triclinic Pd2Au6Ga in P-1 by r²SCAN => states at Fermi level with spin-orbit coupling 0.35 per eV per atom
LaAuIn2 in I4/mmm by r²SCAN => absorption of a small sphere in water (400 to 700 nm) 23 μm²/μm³, absorption of a small sphere in water (700 to 1350 nm) 2.7 μm²/μm³
cubic HfTcRhSn in F-43m by r²SCAN => states at the Fermi level per eV per atom of its element (Hf 5d) 0.025, states at the Fermi level per eV per atom of its element (Tc 4d) 0.041, states at the Fermi level per eV per atom of its element (Rh 4d) 0.058, states at the Fermi level per eV per atom of its element (Sn 5s) 0.00, states at the Fermi level per eV per atom of its element (Sn 5p) 0.009
monoclinic C14H8Cu2N6O in C2/c by r2SCAN+rVV10 => mean Bader basin volume (Cu) 15.6 Å³, mean Bader basin volume (C) 9.8 Å³, mean Bader basin volume (O) 13.3 Å³, mean Bader basin volume (N) 15.2 Å³, mean Bader basin volume (H) 6.3 Å³
MgInSn6 in P4/mmm by r²SCAN => unscreened plasma energy of free electrons 7.81 eV, least unscreened plasma energy over polarisations 7.69 eV, lowest plasmon 12.95 eV, plasmonic quality −ε1/ε2 at 633 nm 1.6, sunlight absorbed by an opaque piece 13 %, daylight through a 10 nm film 11 %
monoclinic Ta5Mo3 in P2/m by r²SCAN => nearest neighbours (Mo–Mo) 2.73 Å, nearest neighbours (Ta–Mo) 2.74 Å
Mg2PtCu in Pmmm by r²SCAN => width of hyperbolic range 0.00 eV, mean interband ε2 from 800 to 2500 nm 38
tetragonal MnPt5Ga in P4/mmm by r²SCAN => mean Bader charge (Mn) 1.15 e, mean Bader charge (Pt) -0.40 e, mean Bader charge (Ga) 0.86 e